| Formula | Case | Functional | Remark | Result |
|---|---|---|---|---|
| gas-phase ligand exchange between ScBr3 and Si2H6 to form ScHBr2 and SiH3SiH2Br | - | collision-limit rate theory on PW6B95-D3(BJ)//ωB97X-D3(BJ) | not checked against measurements; no saddle was found, and the real rate may be far lower | upper-bound log₁₀[k_∞(100 °C)/(cm³ molec⁻¹ s⁻¹)] -27.5; upper-bound log₁₀[k_∞(200 °C)/(cm³ molec⁻¹ s⁻¹)] -23.2; upper-bound log₁₀[k_∞(300 °C)/(cm³ molec⁻¹ s⁻¹)] -20.5; upper-bound log₁₀[k_∞(400 °C)/(cm³ molec⁻¹ s⁻¹)] -18.5 |
| gas-phase ligand exchange between Al(CH3)2Cl and BH3 to form AlH(CH3)2 and BH2Cl | - | collision-limit rate theory on ωB97M-V//ωB97X-D3(BJ) | not checked against measurements; no saddle was found, and the real rate may be far lower | upper-bound log₁₀[k_∞(100 °C)/(cm³ molec⁻¹ s⁻¹)] -18.9; upper-bound log₁₀[k_∞(200 °C)/(cm³ molec⁻¹ s⁻¹)] -16.7; upper-bound log₁₀[k_∞(300 °C)/(cm³ molec⁻¹ s⁻¹)] -15.2; upper-bound log₁₀[k_∞(400 °C)/(cm³ molec⁻¹ s⁻¹)] -14.2 |
| gas-phase ligand exchange Hf(N(CH3)2)4 + AlH3 → HfH(N(CH3)2)3 + AlH2(N(CH3)2) | - | collision-limit rate theory on r2SCAN-D4//ωB97X-D3(BJ) | not checked against measurements; no saddle was found, and the real rate may be far lower; the pair may be trapped as a complex | upper-bound log₁₀[k_∞(100 °C)/(cm³ molec⁻¹ s⁻¹)] -9.4; upper-bound log₁₀[k_∞(200 °C)/(cm³ molec⁻¹ s⁻¹)] -9.3; upper-bound log₁₀[k_∞(300 °C)/(cm³ molec⁻¹ s⁻¹)] -9.3; upper-bound log₁₀[k_∞(400 °C)/(cm³ molec⁻¹ s⁻¹)] -9.3 |
| gas-phase ligand exchange Ni(CH2CHCH2)Cp + Al(CH3)3 → Ni(CH3)Cp + Al(CH2CHCH2)(CH3)2 | - | collision-limit rate theory on r2SCAN-D4//ωB97X-D3(BJ) | not checked against measurements; no saddle was found, and the real rate may be far lower; needs a change of spin, so may be far slower | upper-bound log10 k_inf (triplet pathway, T = 100 °C, k_inf in cm3 molecule-1 s-1) -26.4; upper-bound log10 k_inf (triplet pathway, T = 200 °C, k_inf in cm3 molecule-1 s-1) -22.3; upper-bound log10 k_inf (triplet pathway, T = 300 °C, k_inf in cm3 molecule-1 s-1) -19.6; upper-bound log10 k_inf (triplet pathway, T = 400 °C, k_inf in cm3 molecule-1 s-1) -17.7 |
| gas-phase formation of Cu(HCOO) and HI from CuI and HCOOH by protonolysis | - | collision-limit rate theory on CCSD(T)//ωB97X-D3(BJ) | the same calculation in ωB97M-V missed its lab check on rates; no saddle was found, and the real rate may be far lower | upper-bound log₁₀[k_∞(100 °C)/(cm³ molec⁻¹ s⁻¹)] -21.0; upper-bound log₁₀[k_∞(200 °C)/(cm³ molec⁻¹ s⁻¹)] -18.6; upper-bound log₁₀[k_∞(300 °C)/(cm³ molec⁻¹ s⁻¹)] -17.0; upper-bound log₁₀[k_∞(400 °C)/(cm³ molec⁻¹ s⁻¹)] -15.9 |
| gas-phase ligand exchange between ZrF4 and BH3 to form ZrHF3 and BH2F | - | collision-limit rate theory on ωB97M-V//ωB97X-D3(BJ) | not checked against measurements; no saddle was found, and the real rate may be far lower | upper-bound log₁₀[k_∞(100 °C)/(cm³ molec⁻¹ s⁻¹)] -17.6; upper-bound log₁₀[k_∞(200 °C)/(cm³ molec⁻¹ s⁻¹)] -15.6; upper-bound log₁₀[k_∞(300 °C)/(cm³ molec⁻¹ s⁻¹)] -14.2; upper-bound log₁₀[k_∞(400 °C)/(cm³ molec⁻¹ s⁻¹)] -13.3 |
| the gas-phase ligand exchange TaF5 + Zn(C2H5)2 → Ta(C2H5)F4 + Zn(C2H5)F | - | collision-limit rate theory on PBE0-D3(BJ)//ωB97X-D3(BJ) | not checked against measurements; no saddle was found, and the real rate may be far lower | upper-bound log₁₀[k_∞(100 °C)/(cm³ molec⁻¹ s⁻¹)] -15.0; upper-bound log₁₀[k_∞(200 °C)/(cm³ molec⁻¹ s⁻¹)] -13.7; upper-bound log₁₀[k_∞(300 °C)/(cm³ molec⁻¹ s⁻¹)] -12.8; upper-bound log₁₀[k_∞(400 °C)/(cm³ molec⁻¹ s⁻¹)] -12.2 |
| gas-phase ligand exchange between WOF4 and AlCl3 to form WOClF3 and AlCl2F | - | collision-limit rate theory on CCSD(T)//ωB97X-D3(BJ) | not checked against measurements; no saddle was found, and the real rate may be far lower | upper-bound log₁₀[k_∞(100 °C)/(cm³ molec⁻¹ s⁻¹)] -9.6; upper-bound log₁₀[k_∞(200 °C)/(cm³ molec⁻¹ s⁻¹)] -9.6; upper-bound log₁₀[k_∞(300 °C)/(cm³ molec⁻¹ s⁻¹)] -9.6; upper-bound log₁₀[k_∞(400 °C)/(cm³ molec⁻¹ s⁻¹)] -9.5 |
| reaction CpNi(C3H5)(g) + BH3(g) → CpNiH(g) + BH2CH2CHCH2(g) | - | collision-limit rate theory on PBE0-D3(BJ)//ωB97X-D3(BJ) | not checked against measurements; no saddle was found, and the real rate may be far lower; needs a change of spin, so may be far slower | upper-bound log10 k_inf (triplet pathway, T = 100 °C, k_inf in cm3 molecule-1 s-1) -15.7; upper-bound log10 k_inf (triplet pathway, T = 200 °C, k_inf in cm3 molecule-1 s-1) -13.6; upper-bound log10 k_inf (triplet pathway, T = 300 °C, k_inf in cm3 molecule-1 s-1) -12.3; upper-bound log10 k_inf (triplet pathway, T = 400 °C, k_inf in cm3 molecule-1 s-1) -11.3 |
| gas-phase ligand exchange ZnCl2 + Zn(C2H5)2 → Zn(C2H5)Cl + Zn(C2H5)Cl | - | collision theory for hard spheres 5 Å across | not checked against measurements; no saddle was found, and the real rate may be far lower; one step's saddle wasn't found in DFT | upper-bound log₁₀[k_∞(100 °C)/(cm³ molec⁻¹ s⁻¹)] -9.6; upper-bound log₁₀[k_∞(200 °C)/(cm³ molec⁻¹ s⁻¹)] -9.5; upper-bound log₁₀[k_∞(300 °C)/(cm³ molec⁻¹ s⁻¹)] -9.5; upper-bound log₁₀[k_∞(400 °C)/(cm³ molec⁻¹ s⁻¹)] -9.4 |
| oxidative addition (OA) of gaseous SiH2Cl2 to gaseous Ir(acac)(CO) giving gaseous Ir(SiH2Cl)(acac)Cl(CO) | acac: acetylacetonate | collision theory for hard spheres 5 Å across | not checked against measurements; no saddle was found, and the real rate may be far lower; may be far slower at low pressure | upper-bound log₁₀[k_∞(100 °C)/(cm³ molec⁻¹ s⁻¹)] -9.6; upper-bound log₁₀[k_∞(200 °C)/(cm³ molec⁻¹ s⁻¹)] -9.5; upper-bound log₁₀[k_∞(300 °C)/(cm³ molec⁻¹ s⁻¹)] -9.5; upper-bound log₁₀[k_∞(400 °C)/(cm³ molec⁻¹ s⁻¹)] -9.5 |
| gas-phase ligand exchange between MoCl5 and AlH(CH3)2 to form MoHCl4 and Al(CH3)2Cl | - | collision theory for hard spheres 5 Å across | not checked against measurements; no saddle was found, and the real rate may be far lower | upper-bound log₁₀[k_∞(100 °C)/(cm³ molec⁻¹ s⁻¹)] -9.5; upper-bound log₁₀[k_∞(200 °C)/(cm³ molec⁻¹ s⁻¹)] -9.4; upper-bound log₁₀[k_∞(300 °C)/(cm³ molec⁻¹ s⁻¹)] -9.4; upper-bound log₁₀[k_∞(400 °C)/(cm³ molec⁻¹ s⁻¹)] -9.4 |
| gas-phase formation of Al(CH3O)Cl2 and HCl from AlCl3 and CH3OH by protonolysis | - | collision-limit rate theory on PW6B95-D3(BJ)//ωB97X-D3(BJ) | the same calculation in ωB97M-V missed its lab check on rates; no saddle was found, and the real rate may be far lower; the pair may be trapped as a complex | upper-bound log₁₀[k_∞(100 °C)/(cm³ molec⁻¹ s⁻¹)] -11.7; upper-bound log₁₀[k_∞(200 °C)/(cm³ molec⁻¹ s⁻¹)] -11.2; upper-bound log₁₀[k_∞(300 °C)/(cm³ molec⁻¹ s⁻¹)] -10.9; upper-bound log₁₀[k_∞(400 °C)/(cm³ molec⁻¹ s⁻¹)] -10.7 |
| gas-phase ligand exchange between ScCl3 and AlI3 to form ScCl2I and AlClI2 | - | collision-limit rate theory on PW6B95-D3(BJ)//ωB97X-D3(BJ) | not checked against measurements; no saddle was found, and the real rate may be far lower; one step's saddle wasn't found in DFT; the pair may be trapped as a complex | upper-bound log₁₀[k_∞(100 °C)/(cm³ molec⁻¹ s⁻¹)] -9.8; upper-bound log₁₀[k_∞(200 °C)/(cm³ molec⁻¹ s⁻¹)] -9.7; upper-bound log₁₀[k_∞(300 °C)/(cm³ molec⁻¹ s⁻¹)] -9.7; upper-bound log₁₀[k_∞(400 °C)/(cm³ molec⁻¹ s⁻¹)] -9.6 |
| vapor-phase SiH2 insertion into a bond of WO2Cl2 producing WO2(SiH2Cl)Cl | - | collision theory for hard spheres 5 Å across | not checked against measurements; no saddle was found, and the real rate may be far lower; may be far slower at low pressure | upper-bound log₁₀[k_∞(100 °C)/(cm³ molec⁻¹ s⁻¹)] -9.4; upper-bound log₁₀[k_∞(200 °C)/(cm³ molec⁻¹ s⁻¹)] -9.3; upper-bound log₁₀[k_∞(300 °C)/(cm³ molec⁻¹ s⁻¹)] -9.3; upper-bound log₁₀[k_∞(400 °C)/(cm³ molec⁻¹ s⁻¹)] -9.2 |
| the gas-phase ligand exchange MoI4 + BH3 → MoHI3 + BH2I | - | collision-limit rate theory on PW6B95-D3(BJ)//ωB97X-D3(BJ) | not checked against measurements; no saddle was found, and the real rate may be far lower | upper-bound log₁₀[k_∞(100 °C)/(cm³ molec⁻¹ s⁻¹)] -16.2; upper-bound log₁₀[k_∞(200 °C)/(cm³ molec⁻¹ s⁻¹)] -14.3; upper-bound log₁₀[k_∞(300 °C)/(cm³ molec⁻¹ s⁻¹)] -12.9; upper-bound log₁₀[k_∞(400 °C)/(cm³ molec⁻¹ s⁻¹)] -12.0 |